[DD-PBE0 on HSE06 geometries] HZO (No. 7), Al_{Zr}-N_{O} associate, polar orthorhombic phase, Hf and Zr in alternate (001) planes, charge +3, spin 1/2, on the O site with 1 Hf and 2 Zr at a mean 2.11 Å, about C1 symmetry, nucleus: Hf with 7 O at 2.06 to 2.30 Å, 3.1 Å from the atom with the most spin: spin-up minus spin-down electron count in the atom's Voronoi cell = 0.010 electrons
[HISS] Cl_i in a-Ga-Zn-O (Ga:Zn = 1:2), at a site where it rests at charge -1 as a chloride ion, with Cl bonded to Zn at 2.35 Å, Zn at 2.42 Å, Zn at 2.55 Å, Fermi level at the conduction band minimum, against ½Cl2 (remark: a learned potential made the glass; not checked against measurements; one site in one model): E_form, charge state -1 = -2.22 eV
[ωB97M-V/SMD//B3LYP-D4] H2SO5-induced oxidation in water of the Ge–Si linkage in a GeH(SiH3)2–SiH3 cluster representing SiGe, 3 further explicit waters, etchant at 1 mol/L, its parts already together, one-step oxidation (remark: this method missed its lab check; probably too high, as this functional overestimates saddles with a long O-O bond): electronic energy of the transition state relative to the separated reactants (Ge-O forms, Si-O forms, Ge-Si breaks, O-O breaks and H transfer) = 88.7 kJ/mol
[r²SCAN] In-Zn-O in the amorphous phase (In:Zn at. ratio 1:5), Zn atom (bonded to 4 O; 2.91 Å from the defect) at interstitial H (charge +1; as a hydroxyl; nearest metals Zn at 2.2 Å, Zn at 2.4 Å, Zn at 2.4 Å, Zn at 2.7 Å and In at 2.7 Å) (remark: not checked against measurements; a learned potential made the glass; includes a lasting rearrangement of the glass; without the cell's charged background, about 0.2 eV higher per unit of positive charge; with the core hole its sign may differ): initial-state Zn 1s core-level binding energy shift relative to the Zn average in the defect-free film = 0.26 eV, change in the atom's initial-state Zn 1s binding energy on introducing the defect = 0.19 eV
[harmonic transition-state theory on optB88-vdW//rev-vdW-DF2] dissociation SiH2Cl2* → SiHCl2* + H* on the mixed Ru/Si-terminated RuSi(110) surface (CsCl structure) precovered with 16.5 Ru atoms per nm², 0.97 nm² cell (remark: the same calculation in rev-vdW-DF2 missed its lab check on clean surfaces' barriers; the program warned about an electronic state; an adsorbed state may be short-lived; it may split as it lands; the surface itself rearranges; no saddle was found on the path; further bonds break past the saddle): log10 of the forward rate constant in s⁻¹ at 200 °C = 12.5, log10 of the forward rate constant in s⁻¹ at 300 °C = 12.8, log10 of the forward rate constant in s⁻¹ at 400 °C = 12.9
[RPBE//rev-vdW-DF2] N2O(ads) → NO(ads) + N(ads) on Ru(0001) with 0.6 nm⁻² of preadsorbed para-cymene, 1.59 nm² cell, cymene: p-cymene (remark: the clean surface's value is doubtful; the clean surface's cell may differ in width): ΔE_TS relative to the clean surface (gas-phase reference for both) = -0.03 eV
[LAK on r2SCAN geometries] amorphous In-Ga oxide (In:Ga = 3:1), In atom (neighbours O at 2.11, 2.14, 2.20, 2.21 and 2.39 Å; H at 1.85 Å; nearest metal Ga at 3.23 Å; 1.85 Å from the defect) at an O vacancy holding two H (charge 0; as two H on metals; the missing O was bonded to 3 In and 1 Ga; nearest metals Ga at 2.1 Å, In at 2.2 Å, In at 2.2 Å, In at 2.3 Å and In at 3.6 Å) (remark: such values missed their lab check, which had only other elements; a learned potential made the glass): C_Q (e²qQ/h) of ¹¹⁵In = 197 MHz, quadrupolar asymmetry = 0.78
[RPBE] diffusion of the pair of substitutional P and a vacancy on Si sites in bulk C11b WSi2 (remark: not checked against measurements): E_m = 0.89 eV
[DD-r2SCAN] α-quartz SiO2 (P3221), S on O's site next to Zr on Si's site, net spin 0 μB at charge 0 and 1 μB at charge -1: configuration-coordinate difference ΔQ between the q = 0 and q = -1 equilibrium geometries = 4.45 amu^½ Å, maximum atomic displacement between charge states 0 and -1 = 0.39 Å
[PBEsol on rescaled r2SCAN geometries] HfN (Fm-3m), free-standing 0.64 nm thick (110) film, 4 atomic layers, 300 K, current along [1-10] (remark: not checked against measurements; functionals differ widely on its moments; a lower magnetic state may have been missed): ballistic conductance per unit width G/W = 6.45 G₀/nm, specific ballistic conductance G_b/A = 0.787 ×10¹⁵ S/m², bulk-normalized ballistic conductance per area = 0.673, σ/σ_bulk (same constant τ) = 0.355
[PBEsol ΔSCF on r2SCAN+rVV10 geometries] pristine Pd(111), surface Pd atom (bonded to 9 Pd, and to N of the adsorbate; 0.1 Å above the adsorbate-free surface's top heavy atom) beside reacted SiH(NMe2)3 (split into C6H18N3Si (on Pd) and H (on Pd)), coverage 0.95 per nm² (remark: its lab check passed, but had no case like this; other products may be lower): Pd 3d5/2 binding energy (referenced to the Fermi level, calibrated to one measured line) = 335.38 eV, Pd 3d5/2 core-level shift with respect to the substrate line = 0.29 eV
[HSE06 ΔSCF on r2SCAN+rVV10 geometries] pristine p(2×2)-reconstructed Ge(100) with buckled dimers, Cl atom (in Cl2P; bonded to P; one of 2 alike) of reacted PCl3 (split into Cl2P (on Ge) and Cl (on Ge)), coverage 0.78 per nm² (remark: its lab check passed, but had no case like this; other products may be lower; less sure, as electrons probably drifted into a level that the hole pulls down): BE(Cl 2p3/2) relative to E_vac of the surface prior to adsorption (single-line experimental calibration) = 204.17 eV